Calculated properties

## MgZn₃Se₂Te₂ (P3m1), (0001) biaxial strain, ε = +0.8%
hybrid DFT (HSE06) results
calculated band gap: 1.73 eV

## TbTe₂ (P4/nmm)
DFT (PBEsol) results
calculated band gap: 0.00 eV

## RuSb₄ (P1̄)
DFT (PBE) results
remark: doubtful: it includes the strain energy of another functional's geometry
formation energy: -0.01 eV per atom

## NbSSe, two-dimensional structure
DFT (PBE) results
density of states within about 0.2 eV of the Fermi level: 0.896 states/eV per atom